Calculated properties

At the r²SCAN level, SrIrGaO$_{6}$ (11$\bar{2}$0) (P312) (slab thickness = 10.3 Å) shows an average nearest-neighbor distance of 1.915 Å, a slab thickness between the outermost nuclei of 10.95 Å and a min. internuclear distance of 1.685 Å. At the HSE level, MnFe$_{2}$Ni$_{2}$ (110) (P4/mmm) (slab thickness = 3.5 Å) (remark: doubtful: it includes the strain energy of another functional's geometry) shows a surface energy γ of 1.70 J m⁻². According to r²SCAN, a substitutional Se impurity at the O site (SeO) (6-fold site) in Na$_{6}$S$_{2}$O$_{9}$ (I4/mmm) (on 1 of 18 sublattice sites) has a cell length a of 6.926 Å, a lattice parameter c of 9.760 Å, an average distance from the impurity site to the 6 nearest atoms of 2.629 Å and a ΔV$_{atom}$/V$_{atom}$ of 6.013 %. At the GGA-PBEsol level, a neutral Bi-on-Te antisite in La3Bi2Te (P-3m1) (24-atom cell) shows an electronic density of states near the Fermi level (within about 0.4 eV) of 0.353 states/eV per atom. At the GGA-PBEsol level, Mn$_{12}$SiGe$_{3}$ (Pm$\bar{3}$m) (remark: doubtful) shows a calculated E$_{gap}$ of 0.00 eV. According to HSE, Co$_{8}$Al (100) (I4/mmm) (slab thickness = 11.1 Å) has a work function Φ of 4.01 eV. According to LDA, Ag$_{5}$Se$_{2}$S (100) (Imm2) (slab thickness = 4.4 Å) (remark: doubtful: the cells may differ in a second way, such as a distortion that only some of them made, so their differences needn't come from the stated change) has a work function Φ of 5.52 eV. According to HISS, a substitutional Ta impurity at the Sc site (TaSc) (next to 4 In and 8 Sc) in Sc$_{6}$InGa (P4/mmm) (on 1 of 24 sublattice sites) has an electronic density of states near the Fermi level (within about 0.4 eV) of 1.008 states/eV per atom. At the r2SCAN+SOC level, Ti$_{2}$Te (101) (I4/mmm) (slab thickness = 13.0 Å) shows a work function Φ of 2.71 eV. According to r²SCAN, LaPtPd4 (Cmmm) has an electronic density of states near the Fermi level (within about 0.4 eV) of 0.681 states/eV per atom, a G$_{Hill}$ of 54.64 GPa, a modulus of elasticity (Hill average) of 146.2 GPa, a ν$_{H}$ of 0.338, an isotropic aggregate V$_{P}$ of 4.421 km/s and a S-wave velocity of the polycrystalline material of 2.190 km/s. According to HSE, Cd3HgSe4 (Pm) has a calculated largest eigenvalue gap in the neighborhood of the Fermi level of 1.039 eV and a calculated energy of the lowest unoccupied state relative to the highest occupied state of 1.039 eV. According to GGA-PBEsol, YScPd$_{4}$Sn$_{2}$ (R$\bar{3}$m) has an electronic density of states near the Fermi level (within about 0.4 eV) of 0.489 states/eV per atom.